Simulation summary

AlB3N4 in P-4m2 by B1WC → calculated band gap 4.58 eV
Sn2TiSe4Te2 in C2/m, at 3 GPa by rVV10 → calculated band gap 0.00 eV
spinel germanium nitride by DFT (LDA) → calculated band gap 2.04 eV
InGaAl4P2As4 in Cm, on the lattice of InGaAl4P2Sb4 by HISS+SOC → calculated band gap 1.63 eV
RuPt intermetallic in I41/amd by DFT-r2SCAN → calculated band gap 0.00 eV
SrCN2 in C2/m by DD-RSH-CAM → calculated band gap 5.83 eV
InGa5P3As3 in P3m1 by TPSSh → calculated band gap 0.96 eV
Fr2AsOCl4F in I4mm, -2.4% uniaxial strain along [001] by MN15-L → calculated band gap 2.47 eV
yttrium scandium gallium nitride (YSc6GaN8) in Cmmm by DFT-HSE06 → calculated band gap 1.28 eV
titanium carbide (Ti4C3) in C2/m by DFT-r2SCAN → calculated band gap 0.00 eV
Nb6TaZn intermetallic in I4/mmm by DFT-PBEsol → calculated band gap 0.00 eV
Sc6Bi3SbTe2 in C2 by DFT-HSE06 → calculated band gap 0.00 eV
Sc3Cu2Zn intermetallic in P4/mmm, -0.5% uniaxial strain along [110] by rMS-RPBEl → calculated band gap 0.00 eV
BaSiO3 (barium metasilicate) in R-3m, +2.4% biaxial strain in the (11-20) plane by DFT (LDA) → calculated band gap 3.10 eV
ScTaO4 (scandium tantalate) in C2/c by DFT-r2SCAN → calculated band gap 4.27 eV
Ta3NbV4Al4 intermetallic in Pmm2 by r2SCAN+SOC → calculated band gap 0.00 eV
Mg2ZnCd3Se4Te2 in Cm by r2SCAN+rVV10 → calculated band gap 1.11 eV
lanthanum lutetium cobalt silicide (LaLuCo2Si2) in Imma by rVV10 → calculated band gap 0.00 eV
Ni5SiP in P4/mmm by DFT-HSE06 → calculated band gap 0.00 eV
RbKAu2SeS in Amm2, +1% biaxial strain in the (001) plane, other dimensions held by r2SCAN+SOC → calculated band gap 2.15 eV
Ta2Cr intermetallic in P4/nmm by PBEsol+DMFT → calculated band gap 0.00 eV
Sn3Si6C in Imm2 by vdW-DF2 → calculated band gap 0.00 eV
SrCaAu2Ga2 intermetallic in P-3m1, +1.5% uniaxial strain along [1-100], other dimensions held by LAK → calculated band gap 0.00 eV
SrSO4 (strontium sulfate) in I41/amd by DFT-HSE06 → calculated band gap 7.67 eV